| compound | space group | theory | wire-grid extinction ratio at 365 nm [dB] | wire-grid transmittance at 365 nm [%] |
|---|---|---|---|---|
| face-centered cubic Pd | - | Meep, on r²SCAN | 22.1 | 68 |
| Ba2U2O7 | Imma | Meep, on r²SCAN with the gap of HSE06 | 0.0 | 96 |